Simulation summary

r2SCAN+rVV10 predicts that Ca-Si co-doped wurtzite AlN with 8.33% Ca and 8.33% Si on the cation sites ((0001)-oriented film at +1% biaxial strain, single Al$_{40}$Ca$_{4}$Si$_{4}$N$_{48}$ special quasirandom structure, monodomain) has a clamped-ion piezoelectric constant e33 of -0.39 C m⁻², an e33 − e33^(0), with e33^(0) the clamped-ion term of 2.11 C m⁻² and a frozen-ion elastic constant C33 of 433 GPa.
rev-vdW-DF2 gives the band of the antisymmetric N-H stretch of hydrogen-bonded NH2 bonded to Hf and Si (one mode per cell) at the reacting site before the step N-HfCl3* + NH3 → N-HfCl2(NH2)* + HCl (earlier: HfCl4 binds at N-H and loses Cl as HCl) on NH$_{2}$/NH-terminated β-Si$_{3}$N$_{4}$(0001) (6.0 NH$_{2}$ nm⁻², 6.0 NH nm⁻²) (cell area 1.5 nm²) (remark: not checked against measurements) an integrated IR absorption intensity per cell, polarised along the surface normal of 24 km/mol.
LAK ΔSCF on r2SCAN geometries gives an O atom (of a hydroxyl; neighbours Zn at 2.00 Å (which has 4 O), In at 2.14 Å (5 O), In at 2.15 Å (5 O); H at 0.980 Å; 0.98 Å from the defect) at an O vacancy holding two H (charge +2; as one H on metal and a hydroxyl; the missing O was bonded to 1 In and 3 Zn; nearest metals Zn at 1.7 Å, Zn at 2.2 Å, Zn at 2.2 Å, In at 2.5 Å and Zn at 3.0 Å) in amorphous In-Ga-Zn oxide (In:Ga:Zn = 2:1:3) (remark: a learned potential made the glass; without the cell's charged background, about 0.2 eV higher per unit of positive charge) a ΔE$_{B}$(O 1s) with respect to the pristine-film O average of 2.11 eV.
r2SCAN+rVV10 predicts that a free-standing (101) slab of polar orthorhombic (Pca21) ZrO$_{2}$ with 8 cation layers (polar axis c, with 1 × (3 O replaced by 2 N) on each face per 37 Å² cell, faces named by its polarization as cut) (remark: not checked against measurements; the film left that phase as it relaxed, and what it became depends on the search) has a Δd_1,2/d$_{bulk}$ (cation layers counted from the positive-polarization face) of -25.6 %, a Δd_2,3/d$_{bulk}$ (cation layers counted from the positive-polarization face) of 14.7 %, a Δd_3,4/d$_{bulk}$ (cation layers counted from the positive-polarization face) of -11.4 %, a Δd_4,5/d$_{bulk}$ (cation layers counted from the positive-polarization face) of 11.4 %, a Δd_5,6/d$_{bulk}$ (cation layers counted from the positive-polarization face) of -10.6 % and a Δd_6,7/d$_{bulk}$ (cation layers counted from the positive-polarization face) of 14.1 %.
rev-vdW-DF2 predicts that an ordered monolayer of the phosphonic acid C6H7O3P (R-PO(OH)2 → RPO3* + H2, R = phenyl) on bare TiN(100) surface (3.74 molecules per square nanometre, with 1 in the computational cell) (remark: this kind of calculation missed its lab check; such changes were mostly too negative) has a ΔWF upon coating of 0.37 eV.
optB88-vdW//r2SCAN+rVV10 predicts that the reaction Ru(tmm)(CO)3 → Ru(tmm)(CO)2* + CO* (Ru(tmm)(CO)3 = tricarbonyl(trimethylenemethane)ruthenium) on bare tungsten(110) (1.13 nm² supercell) (remark: r2SCAN+rVV10 missed its lab check on barriers) has a transition-state energy referenced to the reactants at infinite separation of -4.55 eV.
r2SCAN-D4//ωB97X-D3(BJ) predicts that the reaction ZnF(OH)(g) → Zn(OH)(g) + F(g) (remark: not checked against measurements) has a bond strength (BDE, 0 K) of 5.21 eV.
B2GP-PLYP-D3(BJ)//ωB97X-D3(BJ) gives the gas-phase dissociative ionization e⁻ + AlBr3(OMe2) → AlBr3⁺ + Me2O + 2 e⁻ (remark: not checked against measurements) a thermochemical reaction threshold ΔE(0 K) of 11.78 eV.
r2SCAN+rVV10 gives CO$_{2}$ on Si$_{0.5}$Ge$_{0.5}$(100) with mixed Si–Ge dimers, OH on the Si end and H on the Ge end, on alternate sides of the row (non-dissociative adsorption, θ = 0.82 nm⁻²) (remark: not checked against measurements; one random arrangement of the alloy; at best metastable, as a reacted form is lower in r2SCAN+rVV10) an adsorption energy (negative if bound) of -0.35 eV.
transition-state theory on optB88-vdW//r2SCAN+rVV10 gives the reaction Hf(NEtMe)4 → Hf(NEtMe)3* + NEtMe* (Hf(NEtMe)4 = tetrakis(ethylmethylamido)hafnium) on bare Mo(110) (1.12 nm² cell, gas at 10 Pa) (remark: r2SCAN+rVV10 missed its lab check on sticking probabilities; an unconfirmed saddle; crowded by its periodic images; with estimated vibrations) a log10 of the first-order rate constant for reaction of the adsorbed species, in s⁻¹, at 250 °C of 8.3.
optB88-vdW//r2SCAN+rVV10 gives the reaction GaCl3 → GaCl2* + Cl* on amorphous Al$_{2}$O$_{3}$ surface with an OH density of 7.2 nm⁻² (1.11 nm² supercell) (remark: r2SCAN+rVV10 missed its lab check on barriers; a higher saddle may lie on the way; one patch of a glass that a learned potential made; other bonds change too; the slab has a lower form) a transition-state energy referenced to the reactants at infinite separation of -1.65 eV.
RPBE on r2SCAN geometries predicts that the point defect Cu$_\text{i}$ in zirconium (space group P6$_{3}$/mmc) (remark: not checked against measurements) has a solution energy of Cu relative to bulk Cu of 1.56 eV.
DFT-PBEsol gives anatase TiO$_{2}$:Hf (2 Hf_Ti per 8 f.u.) (one special quasirandom structure, stress-free, space group P$\bar{1}$, axes of the ideal anatase cell ordered a ≤ b) (remark: the same calculation in r2SCAN+rVV10 missed its lab check; functionals give different space groups) an a-axis soft-mode frequency of 89 cm^-1, a b-axis soft-mode frequency of 53 cm^-1, a soft phonon frequency for polarization along c of 300 cm^-1, a soft-mode dielectric strength normalised to the sum over all polar phonons (E ∥ a) of 0.65, a soft-mode dielectric strength normalised to the sum over all polar phonons (E ∥ b) of 0.13 and a fractional soft-mode contribution to ε$_{ion}$ along c of 0.54.
HSE06 on r2SCAN geometries predicts that a Ga atom (bonded to 5 O; 3.04 Å from the defect) at an O vacancy holding two H (charge 0; as two H on metals; the missing O was bonded to 1 In and 2 Ga; nearest metals Ga at 2.1 Å, Ga at 2.4 Å, In at 2.5 Å, Ga at 2.9 Å and Ga at 3.3 Å) in amorphous multicomponent oxide with In, Ga and Zn cations in a mole ratio of 1:4:1 (remark: such values missed their lab check; a learned potential made the glass) has a ⁷¹Ga NMR quadrupolar coupling parameter C_Q of -21.9 MHz.
r2SCAN+rVV10 gives free-standing wz-ZnO(11$\bar{2}$0) (bulk space group P6_3mc, thickness of 10 cation layers) (with 1 adsorbed HCl per face in a 29 Å² surface unit cell) (remark: not checked against measurements) a polar displacement at the film centre normalised to bulk, projected on the bulk polarisation direction of 100 %, a mid-film cation–anion polar displacement (in-plane magnitude) of 0.626 Å and an absolute out-of-plane polar displacement of the cations with respect to the anions at mid-film of 0.000 Å.
DFT-r2SCAN gives vacancy-assisted Pt migration in moly disilicide (space group I4/mmm) (Si-site species + V_Si pair, chemical-potential range cut off by elemental precipitation or spontaneous vacancies, stability against other compounds not imposed) (remark: this method missed its lab check; may not be converged with the cell's size; an upper bound; diffusion in real samples may be far faster) a diffusion activation energy at the equilibrium vacancy concentration under Mo-rich conditions of 2.34 eV and a diffusion activation energy at the equilibrium vacancy concentration under Si-rich conditions of 3.05 eV.
DFT-PBEsol predicts that a 3-atom Co cluster on chlorinated monoclinic HfO2(-111), with 2.3 terminal Cl and 6.9 bridging Cl per nm² (lowest-energy structure found, surface reactions included) (remark: the same calculation in r2SCAN+rVV10 missed its lab check; it reacts with the surface, and a lower structure may well be missing) has an E$_{b}$/n relative to isolated adatoms (positive = attractive) of 1.06 eV, an energy per metal atom referenced to the bulk phase of the metal of 1.83 eV and a binding energy per atom relative to free atoms (positive = bound) of 3.99 eV.
a collision-limit estimate on r2SCAN-D4//PBE0-D3(BJ) gives the gas-phase reaction SeH(NEtMe) → SeH + NEtMe (remark: not checked against measurements) a log₁₀ of the upper-bound high-pressure-limit rate coefficient in s⁻¹ at 200 °C of -1.6, a log₁₀ of the upper-bound high-pressure-limit rate coefficient in s⁻¹ at 300 °C of 1.8 and a log₁₀ of the upper-bound high-pressure-limit rate coefficient in s⁻¹ at 400 °C of 4.2.
rev-vdW-DF2 predicts that BH$_{3}$* decomposition to BH$_{2}$* and H* on the (111) face of rhodium carrying 1.3 acetylacetonate groups per square nanometer (1.57 nm² cell, acac: acetylacetonate) (remark: not checked against measurements; a bond is so stretched that an adsorbate may be little more than its pieces) has a reaction energy with each species adsorbed separately of -0.14 eV.
DFT-r2SCAN predicts that the Ni adatom on Si-terminated fluorite NiSi2(311) (unreconstructed, termination with the lowest surface energy) (remark: this method missed its lab check on pure metals' adatoms; its lowest form is Ni on Si's site plus Si adatom; a lower path may exist; a lower form of the defect may exist; this ideal face wouldn't be stable in equilibrium) has an E$_{m∥}$, migration barrier in the [0$\bar{1}$1] direction of 0.85 eV, an energy barrier for migration parallel to [0$\bar{1}$1] from the lowest metastable minimum on the path of 0.77 eV, a TS energy along [0$\bar{1}$1] relative to the unreconstructed defect of 0.76 eV, a migration energy E$_{m}$ for motion across [0$\bar{1}$1] of 1.75 eV and an E$_{TS}$ − E(lowest metastable state) on the migration path across [0$\bar{1}$1] of 1.66 eV.
RPBE//rev-vdW-DF2 gives CHNH on Hf/N-terminated HfN(100) (remark: the same calculation in rev-vdW-DF2 missed its lab check; the program warned about an electronic state) a formation energy taking CH$_{4}$(g), NH$_{3}$(g) and H$_{2}$(g) as reference states of 1.51 eV.
DFT-HSE06 gives an O vacancy with added NH near the interface of amorphous HfO$_{2}$ on amorphous In$_{2}$O$_{3}$ (distance from interface 1 into the amorphous In$_{2}$O$_{3}$: 1.3 Å) (remark: one site in one model; one charge is only metastable; the glass itself may hold the carrier; its depth differs with its charge; this method missed its lab check) a Fermi level above the amorphous In$_{2}$O$_{3}$ VBM at which charge states +2 and +1 have equal formation energy of 2.20 eV.
r2SCAN-D4//ωB97X-D3(BJ) predicts that the post-reactive complex for SnCl$_{4}$ + Zn(C$_{2}$H$_{5}$)$_{2}$ → Sn(C$_{2}$H$_{5}$)Cl$_{3}$ + Zn(C$_{2}$H$_{5}$)Cl (ligand exchange, gas phase) (multiplicity: singlet) (remark: not checked against measurements) has a relative enthalpy at 298 K (vs. separated reactants) of -143.9 kJ mol⁻¹.
HSE06 (relaxed in HSE06) predicts that an O vacancy in amorphous In-Zn oxide (In:Zn = 2:1) (168-atom sample no. 6, Fermi level at the conduction band minimum, against ½O2) (remark: a learned potential made the glass; not checked against measurements) has a min. E$_{f}$ over sites (charge state +2) of 1.64 eV and a min. E$_{f}$ over sites (charge state 0) of 2.28 eV.